DFT results

* amorphous InGaZnO$_{4}$ quenched at 270 K/ps, O atom (neighbours In at 2.05 Å (which has 5 O), Zn at 2.09 Å (5 O), In at 2.11 Å (5 O), In at 2.45 Å (6 O)), pristine, quenched model 6: HSE06 ΔSCF on r2SCAN geometries (remark: not checked against measurements; a learned potential made the glass) ΔE$_{B}$(O 1s) with respect to the pristine-film O average -0.47 eV